With PBEsol, we obtain for In2Ga3AlNP5 [Cm] a mean atomic volume of 20 Å3/atom.

Calculations on MgCdHgZnS4 [Pm] with PBEsol (remark: without LO-TO splitting) yield a highest optical phonon frequency at Γ of 350 cm-1.

With PBEsol, we obtain for CaZrSiGeO7 [P1] (remark: doubtful) a harmonic mean of the directional hole effective masses of 3.106 m_0.

Calculations on YIn2S3 [P-3m1] with PET-OMat-S (machine-learned potential) yield a second-order elastic constant C44 of 13.21 GPa, a polycrystalline Poisson's ratio ν (Hill average) of 0.319, an isotropic aggregate V_P of 3.925 km s⁻¹, a shear sound speed (polycrystalline) of 2.024 km s⁻¹ and a Debye temperature from elastic constants of 230.2 K.

Calculations on Hf2ScN [P6_3/mmc] (+1.2% [11-20] uniaxial strain) with PBEsol yield a mean atomic volume of 17 Å3/atom.

With PET-MAD-S 1.6 (machine-learned potential), we obtain for CaZn2Ga3 [P6/mmm] a lowest zone-center optical phonon frequency (negative if imaginary) of 30.85 cm-1.

Calculations on Hf2Ta3Pt [R-3m] with MS-B86bl yield a mean atomic volume of 19 Å3/atom.

With HSE06, we obtain for TiPtAuCu [I-4m2] a mean atomic volume of 15 Å3/atom.